With TPSSh, we obtain for AuCa₂N in #160 a calculated smallest direct gap of 1.171 eV. Calculations on CuNiMn in #107 with MACE-MPA-0 (machine-learned potential) (remark: doubtful: the cell is unstable against strain in DFT) yield a bulk modulus of 151 GPa. With optB88-vdW, we obtain for Ag2AlBS4 in I-4 (-0.75% biaxial strain in the (001) plane) a calculated smallest direct gap of 2.256 eV. With HSE06, we obtain for CsHF in #12 (+1.5% uniaxial strain parallel to [100]) a calculated smallest direct gap of 7.331 eV.